RhCo8 (I4/mmm), (100) surface, 11.2 Å film by SevenNet-0 (machine-learned potential) -> surface energy 2.45 J/m2